Computed values

DFT-HSE06 predicts that cinnabar-type mercury selenide has a calculated min. direct gap of 1.49 eV and a calculated band-gap energy (incl. SOC) of 1.40 eV. As measured, HgSe (F-43m) has a band gap of 0.0 eV (zero-gap material). r2SCAN+rVV10 predicts that TaAgCs₂S₄ [Fddd] has a calculated min. direct gap of 2.95 eV. DFT-HSE06 predicts that CaAg2Se2 [P-3m1] has a calculated min. direct gap of 1.49 eV. DFT-HSE06 predicts that AlCdCuTe₃ [Cm] has a calculated min. direct gap of 1.52 eV. DFT-HSE06 gives Bi3InS6 [R3m] a calculated min. direct gap of 1.45 eV and a calculated band-gap energy (incl. SOC) of 0.81 eV. DFT-r2SCAN predicts that SnZr₂O₅ [Pmmn] has a calculated min. direct gap of 2.85 eV. DFT-HSE06 predicts that GeSiTe₃ [P2₁/c] has a calculated min. direct gap of 1.65 eV. DFT-HSE06 gives Sr2Bi2Te5 [P-3m1] a calculated min. direct gap of 1.01 eV and a calculated band-gap energy (incl. SOC) of 0.00 eV.